First-principles data

Task: estimate the r²SCAN+rVV10 with HSE06 band edges result for SiH/InSe bilayer (remark: this method failed a lab check: barrier for holes).
Answer: valence band discontinuity ΔEv (positive if higher in InSe) -0.926 eV

Q: What does r²SCAN+rVV10 with HSE06 band edges give for PbI2/Sb2Te3 bilayer (remark: this method failed a lab check: barrier for holes)?
A: The valence band discontinuity ΔEv (positive if higher in Sb2Te3) is 1.64 eV.